Computed values

| Compound | Symmetry | System | Theory | Remark | Surface energy [J m⁻²] | experiment |
|---|---|---|---|---|---|---|
| rock-salt scandium monosulfide | Fm-3m, cubic | (110) surface plane, d_slab = 3.6 Å | DFT (PBEsol) | - | 1.15 | - |
| NiCo2Ir | Pmmm, orthorhombic | (110) surface plane, d_slab = 6.3 Å | revPBE | not the ground state; doubtful: it includes the strain energy of another functional's geometry | 1.83 | - |
| TiHfC2 | P4/mmm, tetragonal | (110) surface plane, d_slab = 6.7 Å | DFT (PBE) | doubtful: it includes the strain energy of another functional's geometry | 1.65 | - |
| α-lithium nitride | - | (11-20) surface plane, d_slab = 12.6 Å | r2SCAN+D3(BJ) | doubtful: it includes the strain energy of another functional's geometry | 1.16 | - |
| CuPt-ordered Ga2PAs | - | (11-20) surface plane, d_slab = 7.8 Å | DFT-LDA | doubtful: it includes the strain energy of another functional's geometry | 0.89 | - |
| NiPtFeMn | P4mm, tetragonal | (110) surface plane, d_slab = 7.6 Å | r2SCAN meta-GGA | doubtful: it includes the strain energy of another functional's geometry | 2.01 | - |
| ZrHfSi2 | Pmc21, orthorhombic | (010) surface plane, d_slab = 15.9 Å | SevenNet-0 (machine-learned potential) | - | 2.11 | - |
| half-Heusler TiPtGe | F-43m | (110) surface, 6.2 Å film | DFT-LDA | - | 2.29 | - |
| cesium oxide | R-3m, rhombohedral | (11-20) surface plane, d_slab = 8.5 Å | r2SCAN meta-GGA | doubtful: it includes the strain energy of another functional's geometry | 0.19 | - |
| MoVGe4 | P21/m, monoclinic | (010) surface plane, d_slab = 6.9 Å | PET-OMat-S (machine-learned potential) | - | 1.52 | - |
| wurtzite GaP | P63mc | (10-10) surface, 10.1 Å film | revPBE | - | 0.55 | GaP (zinc-blende, F-43m): surface energy 1.9 J/m² ((110) face) |
| Mg3Zn2O5 | Immm | (010) surface, 8.5 Å film | MACE-MPA-0 (machine-learned potential) | - | 0.71 | - |
| PtMg2Si | P63/mmc, hexagonal | (10-10) surface plane, d_slab = 11.0 Å | DFT (PBE) | doubtful: it includes the strain energy of another functional's geometry | 1.36 | - |
| CrMo2 | I4/mmm, tetragonal | (110) surface plane, d_slab = 6.5 Å | PET-OMat-S (machine-learned potential) | - | 2.81 | - |
| CoIrGeSi | P21, monoclinic | (001) surface plane, d_slab = 9.6 Å | SevenNet-l3i5 (machine-learned potential) | - | 1.33 | - |
| Cu2RhZr3 | Cmmm, orthorhombic | (100) surface plane, d_slab = 9.1 Å | PET-OMAD-S (machine-learned potential) | - | 1.44 | - |
| tetragonal thallium indium diselenide | - | (101) surface plane, d_slab = 5.2 Å | DFT (PBE) | doubtful: it includes the strain energy of another functional's geometry | 0.13 | - |
| Be3ZnSTeSe2 | Cm | (010) surface, 11.4 Å film | DFT (PBEsol) | doubtful: it includes the strain energy of another functional's geometry | 0.73 | - |
| δ′-LiAl3 | Pm-3m | (111) surface, 7.0 Å film | DFT (PBE) | - | 0.78 | - |
| indium antimonide | - | (110) surface plane, d_slab = 13.7 Å | DFT-LDA | - | 0.52 | - |
| rock-salt hafnium carbide | Fm-3m, cubic | (110) surface plane, d_slab = 4.9 Å | DFT-LDA | - | 4.18 | HfC (phase not stated): mean surface energy 1.825 J/m² (1773 K, multiphase equilibrium) |
| MoNb | Cmmm, orthorhombic | (100) surface plane, d_slab = 12.9 Å | DFT (PBEsol) | doubtful: it includes the strain energy of another functional's geometry | 3.34 | - |
| rock-salt AgCl | Fm-3m | (001) surface, 5.5 Å film | MACE-MPA-0 (machine-learned potential) | - | 0.14 | - |
| MgBe2As2 | P-3m1 | (11-20) surface, 7.5 Å film | DFT (PBEsol) | - | 0.81 | - |